Calculated properties

At the TASK level, MgAu2O4 in I41/a shows a calculated band gap Eg of 2.07 eV. At the hybrid DFT (HSE06) level, Lu3Ni2O6 (lutetium nickel oxide) in I4/mmm shows a calculated band gap Eg of 0.00 eV. At the hybrid DFT (HSE06) level, GaIn4AsSb4 in R3m (at 6 GPa) (remark: doubtful) shows a calculated band gap Eg of 0.24 eV. At the hybrid DFT (HSE06) level, YCuMnGe2 (yttrium copper manganese germanide) in I-4m2 (-0.75% uniaxial strain along [110]) shows a calculated band gap Eg of 0.00 eV. According to hybrid DFT (HSE06), TaGe in Fm-3m has a calculated band gap Eg of 0.00 eV. At the DFT (r2SCAN) level, InAlB2As4 in Pmm2 shows a calculated band gap Eg of 0.35 eV. At the DD-PBE0 level, In4AlPAs4 in Imm2 (at 4.5 GPa) shows a calculated band gap Eg of 1.06 eV. According to PBE0, HgO in Pm-3n (on the lattice of CdO) (remark: doubtful: the k-mesh, or the interpolation on it, may be too coarse) has a calculated band gap Eg of 0.72 eV. When unstrained HgO (montroydite, Pnma) is measured, the band gap is 1.9 eV. At the DFT (PBEsol) level, Mg2Be2Se3Te in R3m (+2% uniaxial strain along [1-100]) shows a calculated band gap Eg of 0.96 eV. At the hybrid DFT (HSE06) level, Y2NiMg in P4/mmm shows a calculated band gap Eg of 0.00 eV. According to DFT (r2SCAN), zinc-blende ZnSe in F-43m has a calculated band gap Eg of 1.87 eV. Experiment gives it a band gap of 2.58 eV (298 K, direct). At the hybrid DFT (HSE06) level, alpha-zinc(II) chloride shows a calculated band gap Eg of 5.47 eV.